Simulation summary

Crystal	Case	Functional	Remark	Transition level above valence band of GaN (+2/+1) [eV]	Transition level above valence band of GaN (+1/0) [eV]
V_N–F pair near the Si3N4/GaN heterointerface on the polar faces	3.9 Å from the Si3N4/Ga-face GaN(0001) interface (interface 1), on the GaN side	TASK	one site in one model; a metastable level in HSE06; the same calculation in HSE06 missed its lab check	2.42	2.06